First-principles data

## CuYSTe (P2_1/c)
HSE06 results
mean distance from Y to its 4 nearest neighbours: 2.815 Å

## gadolinium yttrium copper oxide GdYCuO4 (Cmcm)
PBEsol results
mean distance from Y to its 4 nearest neighbours: 2.226 Å